inward diffusive transport of oxygen at the stepped (211)-oriented Ir surface (the most weakly bound atom of an adsorbed layer of 5.5 O atoms/nm² (4 per cell), with the others left on the surface, from its most stable site up to 2.15 Å deep to that 2.15 to 4.3 Å deep) was studied in r2SCAN+rVV10 + harmonic transition-state theory on rescaled rev-vdW-DF2 geometries and vibrations (remark: not checked against measurements), where its log10 of the rate constant in s⁻¹ (200 °C) equals -23.5, its log10 of the rate constant in s⁻¹ (300 °C) equals -17.1 and its log10 of the rate constant in s⁻¹ (400 °C) equals -12.6. Within BEEF-vdW + harmonic transition-state theory on rescaled rev-vdW-DF2 geometries and vibrations, inward diffusion of F at the Pd(111) surface (1.7 F atoms/nm², from its most stable site on the surface to that 2.15 to 4.3 Å deep) (remark: not checked against measurements; the saddle leads to a state with a displaced host atom) is found to have a log10 of the rate constant in s⁻¹ (200 °C) of -21.6, a log10 of the rate constant in s⁻¹ (300 °C) of -15.7 and a log10 of the rate constant in s⁻¹ (400 °C) of -11.6. inward diffusion of Si at the Al-terminated θ-CuAl2(001) surface (1.4 Si atoms/nm², from its most stable site on the surface to that 2.15 to 5 Å deep) was studied in r2SCAN+rVV10 + harmonic transition-state theory on rescaled rev-vdW-DF2 geometries and vibrations (remark: not checked against measurements; rough, as the saddle is mainly a motion of other atoms; the saddle leads to a state with a displaced host atom), where its log10 of the rate constant in s⁻¹ (200 °C) equals -11.1, its log10 of the rate constant in s⁻¹ (300 °C) equals -7.0 and its log10 of the rate constant in s⁻¹ (400 °C) equals -4.1. Within BEEF-vdW + harmonic transition-state theory on rescaled rev-vdW-DF2 geometries and vibrations, F diffusing outward at the W(100) surface (1.2 F atoms/nm², from its most stable site up to 2.15 Å deep to that on the surface) (remark: not checked against measurements) is found to have a log10 of the rate constant in s⁻¹ (200 °C) of 8.2, a log10 of the rate constant in s⁻¹ (300 °C) of 8.8 and a log10 of the rate constant in s⁻¹ (400 °C) of 9.3. Within rev-vdW-DF2 + harmonic transition-state theory, near-surface B diffusion into the Si-terminated ZrSi₂(021) slab (axes c < a < b, 1.6 B atoms/nm², from its most stable site on the surface to that up to 2.58 Å deep) (remark: not checked against measurements; the saddle leads to a state with a displaced host atom) is found to have a log10 of the rate constant in s⁻¹ (200 °C) of -0.3, a log10 of the rate constant in s⁻¹ (300 °C) of 2.1 and a log10 of the rate constant in s⁻¹ (400 °C) of 3.8. The reaction Si-O + HCl → Si-Cl + H-O of one molecule with one Si-O bond in densified vitreous SiO₂ (at one 1.62 Å bond picked as typical, with the attacked Si bonded to 4 O, and the leaving O to 2 Si at an angle of 139° to the bond) was studied in transition-state theory on r2SCAN+rVV10 (remark: not checked against measurements; the glass is a bond-switching model; may be several orders of magnitude too high; the attacked bond doesn't fully break; no tunnelling or back reaction), where its log10 of the rate constant in s⁻¹ (once the molecule is beside the bond, 25 °C) equals -10.8 and its log10 of the rate per bond in s⁻¹ (in equilibrium with the gas at 1 bar, 25 °C) equals -31.7. Within transition-state theory on r2SCAN+rVV10, the reaction Zr-O + H2S → Zr-SH + H-O of one molecule with one Zr-O bond in amorphous-phase ZrO₂ (at one 2.18 Å bond picked as typical, with the attacked Zr bonded to 7 O, and the leaving O to 3 Zr at angles of 102° and 103° to the bond) (remark: not checked against measurements; a learned potential made the glass; other bonds change too; may be several orders of magnitude too high; the search is unsure in glasses with a metal; the attacked bond doesn't fully break; a higher saddle may lie on the way; no tunnelling or back reaction) is found to have a log10 of the rate constant in s⁻¹ (once the molecule is beside the bond, 25 °C) of 5.4 and a log10 of the rate per bond in s⁻¹ (in equilibrium with the gas at 1 bar, 25 °C) of -65.0. O migration toward the interior of CoSi at its Co/Si-terminated (100) facet (the most weakly bound atom of an adsorbed layer of 10.3 O atoms/nm² (8 per cell), with the others left on the surface, from its most stable site on the surface to that up to 2.15 Å deep) was studied in rev-vdW-DF2 + harmonic transition-state theory (remark: not checked against measurements; metastable, as a structure with a displaced host atom lies lower; the highest saddle may be that of a move along the surface; the saddle leads to a state with another adatom moved), where its log10 of the rate constant in s⁻¹ (200 °C) equals -2.2, its log10 of the rate constant in s⁻¹ (300 °C) equals 0.5 and its log10 of the rate constant in s⁻¹ (400 °C) equals 2.4. The reaction Si-O + NH3 → Si-NH2 + H-O of one molecule with one Si-O bond in amorphous-phase Y₂Si₂O₇ (at one 1.67 Å bond picked as typical, with the attacked Si bonded to 4 O, and the leaving O to 2 Si at an angle of 123° to the bond) was studied in transition-state theory on r2SCAN+rVV10 (remark: not checked against measurements; a learned potential made the glass; other bonds change too; the search is unsure in glasses with a metal; includes the molecule's move from another atom, where it may react more easily; rough, as the saddle's unstable mode wasn't resolved; no tunnelling or back reaction), where its log10 of the rate constant in s⁻¹ (once the molecule is beside the bond, 400 °C) equals 8.8 and its log10 of the rate constant in s⁻¹ (once the molecule is beside the bond, 900 °C) equals 10.6. Within r2SCAN+rVV10 + harmonic transition-state theory on rescaled rev-vdW-DF2 geometries and vibrations, outward diffusion of N at the Ru(10-10) surface (the most weakly bound atom of an adsorbed layer of 10.1 N atoms/nm² (7 per cell), with the others left on the surface, from its most stable site up to 2.15 Å deep to that on the surface) (remark: not checked against measurements; metastable, as a structure with another adatom moved lies lower; the saddle leads to a state with another adatom moved) is found to have a log10 of the rate constant in s⁻¹ (200 °C) of 9.2, a log10 of the rate constant in s⁻¹ (300 °C) of 9.9 and a log10 of the rate constant in s⁻¹ (400 °C) of 10.4. near-surface F diffusion into the Si-terminated TaSi₂(10-12) slab (the most weakly bound atom of an adsorbed layer of 4.9 F atoms/nm² (5 per cell), with the others left on the surface, from its most stable site on the surface to that up to 2.15 Å deep) was studied in rev-vdW-DF2 + harmonic transition-state theory (remark: not checked against measurements), where its log10 of the rate constant in s⁻¹ (200 °C) equals -27.0, its log10 of the rate constant in s⁻¹ (300 °C) equals -20.2 and its log10 of the rate constant in s⁻¹ (400 °C) equals -15.4. Within transition-state theory on r2SCAN+rVV10, the reaction Si-O + H2 → Si-H + H-O of one molecule with one Si-O bond in amorphous-phase Zn₂SiO₄ (at one 1.61 Å bond picked as typical, with the attacked Si bonded to 4 O, and the leaving O to 1 Si and 2 Zn at angles of 118° and 148° to the bond) (remark: not checked against measurements; a learned potential made the glass; other bonds change too; may be several orders of magnitude too high; the search is unsure in glasses with a metal; reducing the cations instead may be far more favourable; the highest of 2 saddles; rough, as the saddle's unstable mode wasn't resolved; the attacked bond doesn't fully break; a higher saddle may lie on the way; no tunnelling or back reaction) is found to have a log10 of the rate constant in s⁻¹ (once the molecule is beside the bond, 25 °C) of -22.9 and a log10 of the rate per bond in s⁻¹ (in equilibrium with the gas at 1 bar, 25 °C) of -27.3. Within r2SCAN+rVV10 + harmonic transition-state theory on rescaled rev-vdW-DF2 geometries and vibrations, near-surface H diffusion into the Al-terminated Al₃Ti(110) slab (the most weakly bound atom of an adsorbed layer of 10.0 H atoms/nm² (7 per cell), with the others left on the surface, from its most stable site up to 2.15 Å deep to that 2.15 to 5 Å deep, no tunneling) (remark: not checked against measurements) is found to have a log10 of the rate constant in s⁻¹ (200 °C) of 1.9, a log10 of the rate constant in s⁻¹ (300 °C) of 3.8 and a log10 of the rate constant in s⁻¹ (400 °C) of 5.2. Within rev-vdW-DF2 + harmonic transition-state theory, B diffusing outward at the Cu(110) surface (1.8 B atoms/nm², from its most stable site 2.15 to 4.3 Å deep to that up to 2.15 Å deep) (remark: not checked against measurements) is found to have a log10 of the rate constant in s⁻¹ (200 °C) of 9.0, a log10 of the rate constant in s⁻¹ (300 °C) of 9.8 and a log10 of the rate constant in s⁻¹ (400 °C) of 10.3. near-surface N diffusion into the Al-terminated RuAl(100) slab (the most weakly bound atom of an adsorbed layer of 5.6 N atoms/nm² (4 per cell), with the others left on the surface, from its most stable site on the surface to that up to 2.15 Å deep) was studied in r2SCAN+rVV10 + harmonic transition-state theory on rescaled rev-vdW-DF2 geometries and vibrations (remark: not checked against measurements; the saddle leads to a state with another adatom moved), where its log10 of the rate constant in s⁻¹ (200 °C) equals -6.9, its log10 of the rate constant in s⁻¹ (300 °C) equals -3.4 and its log10 of the rate constant in s⁻¹ (400 °C) equals -1.0. near-surface diffusion of O away from the bulk in Ni/Si-terminated NiSi(010) (axes b < a < c, the most weakly bound atom of an adsorbed layer of 10.4 O atoms/nm² (6 per cell), with the others left on the surface, from its most stable site 2.15 to 4.3 Å deep to that up to 2.15 Å deep) was studied in BEEF-vdW + harmonic transition-state theory on rescaled rev-vdW-DF2 geometries and vibrations (remark: not checked against measurements), where its log10 of the rate constant in s⁻¹ (200 °C) equals 10.1, its log10 of the rate constant in s⁻¹ (300 °C) equals 10.6 and its log10 of the rate constant in s⁻¹ (400 °C) equals 11.0. Within transition-state theory on r2SCAN+rVV10, the reaction Si-O + CH3OH → Si-OCH3 + H-O of one molecule with one Si-O bond in BPSG oxide with atomic ratios B/Si = 3/14 and P/Si = 2/14 (simulation cell Si₂₈B₆P₄O₇₅) (at one 1.66 Å bond picked for a low transition state, with the attacked Si bonded to 4 O, and the leaving O to 1 P and 1 Si at an angle of 123° to the bond) (remark: not checked against measurements; the glass is a bond-switching model; other bonds change too; may be several orders of magnitude too high; rough, as the saddle's unstable mode wasn't resolved; a higher saddle may lie on the way; no tunnelling or back reaction) is found to have a log10 of the rate constant in s⁻¹ (once the molecule is beside the bond, 25 °C) of 1.4. Within rev-vdW-DF2 + harmonic transition-state theory, H in-diffusion at the Si/Ti-terminated C54-TiSi₂(131) surface (axes a < b < c, 1.4 H atoms/nm², from its most stable site on the surface to that up to 2.15 Å deep, no tunneling) (remark: not checked against measurements) is found to have a log10 of the rate constant in s⁻¹ (200 °C) of 4.0, a log10 of the rate constant in s⁻¹ (300 °C) of 5.6 and a log10 of the rate constant in s⁻¹ (400 °C) of 6.7. near-surface N diffusion into the Sc-terminated ScSi(010) slab (axes c < a < b, the most weakly bound atom of an adsorbed layer of 5.2 N atoms/nm² (3 per cell), with the others left on the surface, from its most stable site on the surface to that up to 2.15 Å deep) was studied in BEEF-vdW + harmonic transition-state theory on rescaled rev-vdW-DF2 geometries and vibrations (remark: not checked against measurements; a lower route may have been missed), where its log10 of the rate constant in s⁻¹ (200 °C) equals 5.4, its log10 of the rate constant in s⁻¹ (300 °C) equals 6.7 and its log10 of the rate constant in s⁻¹ (400 °C) equals 7.6. near-surface N diffusion into the Si-terminated IrSi(011) slab (axes b < a < c, the most weakly bound atom of an adsorbed layer of 5.1 N atoms/nm² (4 per cell), with the others left on the surface, from its most stable site up to 2.15 Å deep to that 2.15 to 4.3 Å deep) was studied in rev-vdW-DF2 + harmonic transition-state theory (remark: not checked against measurements; the layer reconstructs the surface, and other reconstructions may be lower; a whole plane shifted sideways, so it may depend on the slab's size; metastable, as a structure with another adatom moved lies lower), where its log10 of the rate constant in s⁻¹ (200 °C) equals -3.1, its log10 of the rate constant in s⁻¹ (300 °C) equals -0.2 and its log10 of the rate constant in s⁻¹ (400 °C) equals 1.8. outward transport of boron atoms at the PtSi (011) facet terminated by silicon (axes b < a < c, 1.3 B atoms/nm², from its most stable site up to 2.37 Å deep to that on the surface) was studied in r2SCAN+rVV10 + harmonic transition-state theory on rescaled rev-vdW-DF2 geometries and vibrations (remark: not checked against measurements; a host atom moved far off its site; a lower route may have been missed; the saddle leads to a state with a displaced host atom), where its log10 of the rate constant in s⁻¹ (200 °C) equals 5.2, its log10 of the rate constant in s⁻¹ (300 °C) equals 6.6 and its log10 of the rate constant in s⁻¹ (400 °C) equals 7.6. Within r2SCAN+rVV10 + harmonic transition-state theory on rescaled rev-vdW-DF2 geometries and vibrations, outward F diffusion at the mixed Ru/Si-terminated (110) surface of CsCl-type RuSi (1.4 F atoms/nm², from its most stable site 2.15 to 4.3 Å deep to that up to 2.15 Å deep) (remark: not checked against measurements; the shallow and deep sites lie at nearly one depth; rough, as the saddle is mainly a motion of other atoms) is found to have a log10 of the rate constant in s⁻¹ (200 °C) of 11.6, a log10 of the rate constant in s⁻¹ (300 °C) of 11.9 and a log10 of the rate constant in s⁻¹ (400 °C) of 12.0. inward migration of atomic boron at the (100) surface of rhodium (1.7 B atoms/nm², from its most stable site up to 2.15 Å deep to that 2.15 to 4.3 Å deep) was studied in r2SCAN+rVV10 + harmonic transition-state theory on rescaled rev-vdW-DF2 geometries and vibrations (remark: not checked against measurements), where its log10 of the rate constant in s⁻¹ (200 °C) equals -6.9, its log10 of the rate constant in s⁻¹ (300 °C) equals -3.4 and its log10 of the rate constant in s⁻¹ (400 °C) equals -0.9. The reaction Si-N + HCl → Si-Cl + H-N of one molecule with one Si-N bond in amorphous Si₄₆N₃₂C₂₆H₂₈ (SiCN:H, [H] = 21 at.%) (at one 1.79 Å bond picked for a low product, with the attacked Si bonded to 1 H and 3 N, and the leaving N to 3 Si at angles of 89° and 120° to the bond) was studied in transition-state theory on r2SCAN+rVV10 (remark: not checked against measurements; the glass is a bond-switching model; this glass's gap and easiest reactions may be those of defects; may be several orders of magnitude too high; the highest of 2 saddles; no tunnelling or back reaction), where its log10 of the rate constant in s⁻¹ (once the molecule is beside the bond, 25 °C) equals -8.3 and its log10 of the rate per bond in s⁻¹ (in equilibrium with the gas at 1 bar, 25 °C) equals -8.3.